Computed values

* (010) BaMgAuGa₂ surface [Imm2], 11.4-Å-thick slab: DFT-r2SCAN D(E) averaged from about 0.2 eV below to about 0.2 eV above E_F 0.574 states/eV per atom
* (101) Y₂ScIn₂ surface [P4/mbm], 7.6-Å-thick slab: DFT (LDA) D(E) averaged from about 0.2 eV below to about 0.2 eV above E_F 1.379 states/eV per atom